Simulation summary

Calculations on the (110) facet of monoclinic Nb2Ru5Ti3 (space group P2/m) (8.4 Å slab) with HSE06 (remark: doubtful: it includes the strain energy of another functional's geometry) yield a surface energy σ of 2.8 J/m2.

Calculations on rhombohedral Cl6CsI (space group R-3m) with r2SCAN yield a cell volume per atom of 32 Å³ per atom.